Computed values

Q: What does r2SCAN+rVV10 give for the reaction N-AlH2(NEtMe2)* + NH3 → N-AlH(NH2)(NEtMe2)* + H2 (co-reactant's ligand exchange; following N-H* + AlH3(NEtMe2) → N-AlH2(NEtMe2)* + H2; the grafted Al is bonded to one N and two NH2 of the surface) on (10-10)-oriented AlN functionalized with a single NH2 at every surface Al site and a single H at every surface N site (0.93 nm² surface cell) (remark: a ligand had already left the adsorbed group, unlike in the equation; the reference surface relaxed to a lower form; the starting fragment isn't quite the equation's)?
A: The final-state Al–N bond length (new bond) is 1.85 Å.